Simulation summary

Task: estimate the ωB97M-V//ωB97X-D3(BJ) result for the reaction Ir(CO)(PF3)⁺(g) → Ir(CO)(g) + PF3⁺(g) (remark: not checked against measurements; includes a large, rough spin-orbit shift).
Answer: E_diss at 0 K 5.06 eV

Q: What does HSE06 give for a defect pair of Si replacing Hf and the H interstitial (Si_Hf–H_i) in monoclinic HfO2 (P2_1/c) (charge 0, spin 1/2, about C1 symmetry, nucleus: O with 1 Si at 1.64 Å and 2 Hf at 2.11 to 2.21 Å, 1.64 Å from the atom with the most spin) (remark: this charge is never the stable one)?
A: The isotropic ¹⁷O hyperfine constant A_iso is -44.2 MHz, the anisotropic ¹⁷O hyperfine coupling constant b (A∥ = a + 2b) is -8.55 MHz, the ¹⁷O quadrupole coupling constant is -3.21 MHz, the η_EFG is 0.65, the N↑ − N↓ in the atom's Voronoi cell is 0.049 electrons and the s contribution to the site's PAW-sphere spin magnetisation is 0.005 electrons.

Q: What does harmonic transition-state theory on RPBE//rev-vdW-DF2 give for *PF2 → *PF + *F on NiSi2(111) (Si-terminated)?
A: The base-10 logarithm of the forward reaction rate constant in s⁻¹ at 200 °C is 4.2, the base-10 logarithm of the forward reaction rate constant in s⁻¹ at 300 °C is 5.6, the base-10 logarithm of the forward reaction rate constant in s⁻¹ at 400 °C is 6.6 and the log10 of the reverse rate coefficient in s⁻¹ per surface site at 300 °C, for unit coverages of the reacting species is -2.1.

Q: What does r²SCAN-D4//ωB97X-D3(BJ) give for the bimolecular gas-phase exchange SnCl4 + AlH3 → SnHCl3 + AlH2Cl (remark: not checked against measurements)?
A: The reaction enthalpy ΔHr (298 K) is -96.4 kJ mol⁻¹.

Task: estimate the PBEsol result for Au7 Cs4 Sn2 (R-3m) (at the r2SCAN equilibrium geometry).
Answer: (ρ₀λ)_a, constant mean free path 64.7 ×10⁻¹⁶ Ω m², ρ₀λ product along c (constant mean free path approximation) 34.1 ×10⁻¹⁶ Ω m² and ratio λ/⟨σ⟩ of mean free path to direction-averaged conductivity (constant λ) 49.8 ×10⁻¹⁶ Ω m²

Task: estimate the DD-RSH-CAM result for Sb replacing W (SbW) in 2H-WSe2 (remark: a charge may not be stable; this method missed its lab check).
Answer: double acceptor level (-2/-1) above Ev 1.42 eV and double acceptor level (-2/-1) below Ec 0.09 eV

Task: estimate the r²SCAN result for a Ga atom (neighbours O at 1.88, 1.91, 1.96 and 2.04 Å; H at 1.71 Å; nearest metal Ga at 2.89 Å; 1.71 Å from the defect) at an O vacancy holding one H (charge 0; as H on metal; the missing O was bonded to 3 Ga; nearest metals Ga at 1.7 Å, Ga at 1.9 Å, Ga at 2.1 Å, Ga at 3.4 Å and Ga at 3.5 Å) in amorphous gallium zinc oxide with an atomic Ga:Zn ratio of 5:1 (remark: not checked against measurements; a learned potential made the glass; it may ionize in a larger cell; this method's Ga and In couplings were 30 to 70% too small in two measured radicals; the isotropic part lacks core polarization; this form is never the stable one in HSE06).
Answer: isotropic average Tr(A)/3 of the ⁶⁹Ga hyperfine tensor 744 MHz, principal value of A(⁶⁹Ga) with the smallest magnitude 711 MHz, ⁶⁹Ga hyperfine tensor eigenvalue of second-largest magnitude 714 MHz and ⁶⁹Ga hyperfine principal value (largest in magnitude) 808 MHz

Q: What does HSE06-D3(BJ)//r²SCAN+rVV10 with a ωB97M-V cluster correction give for the etch step (*N)2(*NH)SiH + HF(g) + H2O(g) → (*N)2(*NH)SiF + H2(g) + H2O(g) (HF replacing H, with H2O as the proton's relay) on β-Si3N4(0001) with 6.0 NH2 and 6.0 NH per nm² (1.50 nm² cell) (remark: r2SCAN+rVV10 missed its lab check on barriers; a higher saddle may lie on the way)?
A: The ΔE‡ relative to the adsorbed reactants is 2.18 eV, the ΔETS vs. isolated reactants is 0.97 eV and the reverse activation energy relative to the adsorbed products is 2.98 eV.

Task: estimate the TASK on r²SCAN geometries result for cadmium-doped InP (F-43m) with a dopant concentration of 7.3×10²⁰ atoms/cm³ (3.7% of the indium replaced) (periodic doping, neutral charge state, lattice vectors held at pristine r2SCAN+rVV10 values, SOC off) (remark: the same calculation in HSE06 missed its lab check).
Answer: calculated shift in band-gap energy when the undoped host is given as many holes, balanced by a uniform negative background charge 0.017 eV, shift of the absorption edge to higher energy in the dopant-free host with the same number of holes in jellium 0.385 eV, m*_opt (undoped host + jellium, same hole concentration) 0.503 m₀ and unscreened plasma energy Ep of the host crystal with the same hole density compensated by jellium instead of dopant ions 1.41 eV

Q: What does PBE0-D3(BJ)//ωB97X-D3(BJ) give for the gas-phase reaction Si(CH3)3(OCH3) + Si(NH2)4 → Si(CH3)3(NH2) + Si(NH2)3(OCH3) (second reactant: a molecular model of an amino group; surface modeled: silicon nitride) (remark: not checked against measurements)?
A: The reaction enthalpy ΔHr (298 K) is 2.8 kJ mol⁻¹.

Task: estimate the rev-vdW-DF2 on r²SCAN+rVV10 geometries result for Ti (single atom) / free-standing pristine 1L 1H-WSe2 (remark: not checked against measurements; the highest hop lies on one face, not in the crossing; assumes that the spin changes freely; a lower state that displaces an atom of the sheet isn't counted).
Answer: ΔE‡ for passage through the sheet from the most stable site 0.73 eV

Task: estimate the ωB97X-D3(BJ) result for gaseous HfF4⁻ (doublet, anion of: hafnium tetrafluoride).
Answer: net atomic charge of hafnium in the Hirshfeld scheme 0.46 e, Hirshfeld net atomic charge on each fluorine -0.36 e, Hirshfeld ρs(Hf) 0.92 and spin population (Hirshfeld) of each fluorine atom 0.02